Calculated properties

Ca6BiSbN2 in Fm-3m was studied in DFT (r2SCAN), where its enthalpy of formation equals -1.26 eV atom⁻¹.

Within PET-OMat-S (machine-learned potential), BAl4As3Sb2 in R3m is found to have an enthalpy of formation of -0.05 eV atom⁻¹.

NbSn2ScO6 in P4/mmm was studied in DFT (PBEsol), where its enthalpy of formation equals -2.22 eV atom⁻¹.

Ni6PtPd in Pmm2 (ferromagnetic order) was studied in DFT (r2SCAN) (remark: doubtful: it includes the strain energy of another functional's geometry), where its enthalpy of formation equals 0.01 eV atom⁻¹.

AlAuTe2 in R-3m was studied in DFT (r2SCAN), where its enthalpy of formation equals -0.17 eV atom⁻¹.

Within PBE+U, GdSr2SbO6 in Fm-3m is found to have an enthalpy of formation of -3.00 eV atom⁻¹.

Within SCAN, Ge6SeTe5 in Cm is found to have an enthalpy of formation of -0.07 eV atom⁻¹.

Within DFT (r2SCAN), Rh5PtB6 in R32 (remark: doubtful: it includes the strain energy of another functional's geometry) is found to have an enthalpy of formation of -0.34 eV atom⁻¹.